DFT results

At the HSE06@PBE level, the (100) surface of HfO2 (space group P42/nmc) (10.7 Å film) shows an electron affinity of 1.36 eV. When HfO2 (phase not stated) is measured, the electron affinity is 2.5 eV.

According to DFT (PBEsol), an Al2InO6Sc(010) slab (space group #14) (7.7 Å thick film) has an electron affinity of 3.93 eV.

At the r2SCAN meta-GGA level, a freestanding sheet of MoS4W shows an electron affinity of 4.26 eV.

According to r2SCAN+D3(BJ), a sheet of 3R-MoS2 (space group R3m) (3 layers) (remark: doubtful) has an electron affinity of 4.46 eV. When MoS2 (P63/mmc) is measured, the electron affinity is 4 eV.

At the DFT (PBE) level, a GeSi3Sn2(100) slab (space group #44) (8.2 Å slab, dangling bonds saturated with H) shows an electron affinity of 3.60 eV.

At the HSE06 hybrid DFT level, a sheet of ZrSSe (space group P3m1) (2 layers) (remark: doubtful) shows an electron affinity of 4.95 eV.

At the AM05 level, a freestanding sheet of tin disulfide shows an electron affinity of 5.16 eV.

At the r2SCAN+D4 level, a freestanding sheet of thallium(I) oxide (space group #166) (layer number N = 1) shows an electron affinity of 3.78 eV.